We ran r²SCAN+U and HSE06 on Na4CoAuO5 [Cmcm, No. 63] and found that its strongest infrared line is 558 cm-1, its strongest infrared line's intensity is 608 km/mol, its total infrared intensity is 3858 km/mol and its highest polar longitudinal frequency is 769 cm-1.
We ran r²SCAN+rVV10 and r²SCAN on InTeBr [P21/c, No. 14] and found that its strongest infrared line is 154 cm-1, its strongest infrared line's intensity is 85.8 km/mol, its total infrared intensity is 304 km/mol and its highest polar longitudinal frequency is 224 cm-1.
When Zn2SnSiAs4 [I-42m, No. 121] is calculated with r2SCAN meta-GGA, the strongest infrared line is 357 cm-1, the strongest infrared line's intensity is 499 km/mol, the total infrared intensity is 1419 km/mol and the highest polar longitudinal frequency is 413 cm-1.
We ran r²SCAN+U and HSE06 on BaNiIrO6 [P312, No. 149] and found that its strongest infrared line is 514 cm-1, its strongest infrared line's intensity is 4292 km/mol, its total infrared intensity is 7575 km/mol and its highest polar longitudinal frequency is 681 cm-1.
We ran r2SCAN meta-GGA on GaSi3C3N [Pm, No. 6] and found that its strongest infrared line is 783 cm-1, its strongest infrared line's intensity is 2326 km/mol, its total infrared intensity is 10115 km/mol and its highest polar longitudinal frequency is 972 cm-1.
We ran r²SCAN+rVV10 and r²SCAN on Al2Te5 [I4/m, No. 87] and found that its strongest infrared line is 294 cm-1, its strongest infrared line's intensity is 1231 km/mol, its total infrared intensity is 2871 km/mol and its highest polar longitudinal frequency is 335 cm-1.
When Ca3Ga4O9 [Cmm2] is calculated with r2SCAN meta-GGA, the strongest infrared line is 324 cm-1, the strongest infrared line's intensity is 546 km/mol, the total infrared intensity is 8997 km/mol and the highest polar longitudinal frequency is 791 cm-1.
We ran r2SCAN meta-GGA on Ag3Sc3ZrS8 [R-3m, No. 166] and found that its strongest infrared line is 185 cm-1, its strongest infrared line's intensity is 3919 km/mol, its total infrared intensity is 9690 km/mol and its highest polar longitudinal frequency is 357 cm-1.
We ran r2SCAN meta-GGA on LaGaOS2 [Pbcm, No. 57] and found that its strongest infrared line is 334 cm-1, its strongest infrared line's intensity is 471 km/mol, its total infrared intensity is 3217 km/mol and its highest polar longitudinal frequency is 703 cm-1.
We ran r2SCAN meta-GGA on BaAl(BO3)F2 [P-62c, No. 190] and found that its strongest infrared line is 1287 cm-1, its strongest infrared line's intensity is 1381 km/mol, its total infrared intensity is 4773 km/mol and its highest polar longitudinal frequency is 1383 cm-1.
When ZnTiO3 [Cmc21, No. 36] is calculated with r2SCAN meta-GGA, the strongest infrared line is 212 cm-1, the strongest infrared line's intensity is 1737 km/mol, the total infrared intensity is 6692 km/mol and the highest polar longitudinal frequency is 812 cm-1.
We ran r2SCAN meta-GGA on SrTiF6 [Fm-3m] and found that its strongest infrared line is 549 cm-1, its strongest infrared line's intensity is 2895 km/mol, its total infrared intensity is 3442 km/mol and its highest polar longitudinal frequency is 685 cm-1.